Computed values

## SnPtNb14 in Cmmm
r²SCAN results
mean atoms-in-molecules (AIM) basin volume for Nb: 17.4 Å^3
mean atoms-in-molecules (AIM) basin volume for Pt: 22.8 Å^3
mean atoms-in-molecules (AIM) basin volume for Sn: 21.5 Å^3